When ordered CdTe0.2S0.8 (#82) is calculated with hybrid DFT (HSE06), the theoretical smallest valence-to-conduction band separation at the same k-point is 1.87 eV and the theoretical Eg (with SOC) is 1.76 eV. In experiments on CdTe0.2S0.8 (alloy), the optical gap is 2.0 eV (film, direct allowed transition, Tauc plot). In experiments on CdTe0.2S0.8 (alloy, wurtzite, P63mc), the optical gap is 2.0 eV (film, direct allowed transition, optical transmission).
We ran hybrid DFT (HSE06) on Ga2AlTe3 (C2/m) and found that its theoretical smallest valence-to-conduction band separation at the same k-point is 1.80 eV.